DFT results

When 2H-AgCoO2 [P63/mmc] is calculated with r²SCAN+U, the gap slope with pressure is 1.1 meV/GPa, the calculated gap slope with log volume is -0.21 eV, the calculated least direct gap slope with log volume is -0.86 eV and the hydrostatic bulk modulus is 185 GPa. When monoclinic La2NiPtO6 [C2/m] is calculated with r²SCAN+U, the formation energy is -2.5 eV per atom. We ran r²SCAN on hexagonal CeCuSi [P6_3/mmc] and found that its states at the Fermi level per eV per atom of its element (Ce 5d) is 0.53, its states at the Fermi level per eV per atom of its element (Ce 4f) is 0.96, its states at the Fermi level per eV per atom of its element (Cu 3d) is 0.074 and its states at the Fermi level per eV per atom of its element (Si 3p) is 0.15. We ran r²SCAN on tetragonal Y4AgZn3 [P4/mmm] and found that its mean Bader charge (Y) is 1.51 e, its mean Bader charge (Ag) is -1.58 e and its mean Bader charge (Zn) is -1.49 e. We ran r²SCAN on tetragonal FeBe12 [I4/mmm] and found that its largest spin moment within a sphere is 2.20 μB. We ran r²SCAN on tetragonal MoRu3Ga2 [P4/mmm] and found that its unscreened plasma energy of free electrons is 5.55 eV, its least unscreened plasma energy over polarisations is 3.66 eV, its lowest plasmon is 23.14 eV, its sunlight absorbed by an opaque piece is 42 %, its daylight through a 10 nm film is 15 % and its width of hyperbolic range is 0.00 eV. We ran r²SCAN on tetragonal Mn2NiCuN [P4/mmm] and found that its nearest neighbours (Ni–N) is 1.86 Å, its nearest neighbours (Mn–N) is 1.96 Å and its nearest neighbours (Mn–Cu) is 2.70 Å. We ran r²SCAN+rVV10 shifted to the HSE06 gap on C5H4MnN2O5 [P21] and found that its onset of direct absorption at 1 per μm is 3.55 eV, its calculated onset above band gap is 0.04 eV, its onset of direct absorption at 10 per μm is 3.79 eV, its direct absorption at 589 nm is 0.00 per μm and its efficiency of an ideal solar cell 0.5 μm thick by direct absorption is 1.0 %.